When a Pd-on-Cu substitution (site 1 of 3) in Co6Cu3Ni in P3m1, No. 156 (doped with 11.1% palladium) is calculated with GGA-PBEsol, the density of states within about 0.4 eV of the Fermi energy is 0.954 states/eV per atom, the spin polarization near EF is -56.65 %, the net magnetic moment of the simulation cell (spin only) is 30.48 Bohr magnetons and the maximum spin magnetic moment on a single atom is 1.671 Bohr magnetons.
We ran PET-MAD-S 1.6+D3(BJ) (machine-learned potential) on a Sn-on-In substitution in In2P2Sr in R-3m, No. 166 (sublattice concentration 1/14) and found that its ΔE_sub is 0.72 eV.
We ran r²SCAN on B2MoSc in Amm2, No. 38 and found that its density of states within about 0.2 eV of the Fermi energy is 0.353 states/eV per atom and its average electron speed at the Fermi level is 4.603 10⁵ m/s.
When Na2S2SbScSe2 in P2/m, No. 10 is calculated with r²SCAN, the hole effective mass mh* harmonically averaged over directions is 0.371 m_0, the polycrystalline shear modulus in the Voigt-Reuss-Hill approximation is 30.85 GPa, the E_VRH is 75.92 GPa, the Poisson's ratio from the Hill-averaged bulk and shear moduli is 0.231, the longitudinal sound velocity vl (polycrystalline) is 4.738 km/s and the polycrystalline transverse sound velocity is 2.804 km/s.
When BiSb3SeTe5 in Pm is calculated with r²SCAN+D3(BJ), the atomic volume is 32.4 A^3/atom.
When B3Ir in P-6m2, No. 187 is calculated with GGA-PBEsol, the heat of formation is -0.03 eV atom⁻¹.
We ran r²SCAN+D3(BJ) on the (100) surface of AgCuAl2Se4 in I-42m (14.0 Å film) and found that its calculated minimum direct band gap is 0.924 eV.
When a Hf4N5Ti(001) slab in I4/m, No. 87 (8.9-Å-thick slab) is calculated with r²SCAN, the average nearest-neighbor distance is 2.129 Å, the z_max − z_min of the slab's atomic positions is 6.840 Å and the separation of the closest pair of atoms is 1.995 Å.
We ran PET-MAD-S 1.6 (machine-learned potential) on a neutral Hg vacancy defect (site 1 of 2) in CdHg3Te4 in I-42m, No. 121 (32-atom cell, chemical potentials of the pure elements) and found that its defect formation energy is 1.53 eV.
We ran r²SCAN on Ru substituting for Ga in zinc-blende GaN in F-43m (1 in 16) and found that its net magnetic moment of the simulation cell (spin only) is 0.926 Bohr magnetons and its maximum spin magnetic moment on a single atom is 0.479 Bohr magnetons.
We ran GGA-PBEsol on GeTiZr in P-62m, No. 189 and found that its density of states within about 0.2 eV of the Fermi energy is 0.638 states/eV per atom, its polycrystalline shear modulus in the Voigt-Reuss-Hill approximation is 84.15 GPa, its E_VRH is 210.9 GPa, its elastic constant C11 is 256.5 GPa, its elastic constant C12 is 78.31 GPa and its elastic constant C13 is 105.2 GPa.
When a GaI5Rb4(100) slab in I4, No. 79 (11.2-Å-thick slab) is calculated with r²SCAN, the conduction band minimum below the vacuum level is 1.48 eV.
When an Al2Ga3P3Sb2(11-20) slab in R3m, No. 160 (4.0-Å-thick slab) is calculated with MACE-MPA-0 (machine-learned potential), the surface energy is 0.46 J m-2.
When B substituting for Ge in Cd2GeAs4 in Pnma (1 in 4) is calculated with HSE (remark: doubtful), the calculated widest band gap in the vicinity of the Fermi level is 0.506 eV and the calculated E_gap (HOMO-LUMO) is 0.000 eV.
When NbVB2 in Pm is calculated with AM05, the density of states within about 0.4 eV of the Fermi energy is 0.308 states/eV per atom.
When a vanadium-on-Sn substitution in CdPSbSn in I212121, No. 24 (sublattice concentration 1/8) is calculated with PET-OMat-S (machine-learned potential), the ΔE_sub is 0.62 eV.